First-principles data

crystal, symmetry, functional, result
Cu6GeNi, No. 187, hybrid DFT (HSE06), density of states within about 0.2 eV of the Fermi energy 0.236 states/eV per atom
CoGaGe, No. 129, DFT (r2SCAN), ΔHf -0.2 eV atom⁻¹